[LDA] InGa5P5Sb (#156): ΔH_f = -0.27 eV per atom
[r²SCAN] Ag3Cu2NiSn2 (Pmm2), -2.25% biaxial strain in the (001) plane, other dimensions held: mean nearest-neighbour (NN) spacing = 2.677 Å, shortest Cu–X distance (X in the first shell) = 2.630 Å
[r²SCAN] GaAlSb2 (#160): mean atomic volume = 29.2 Å^3/atom
[LDA] ScGaO3 (C2/m), +3.38% shear strain between [001] and [010]: effective mass of electrons = 0.44 m_e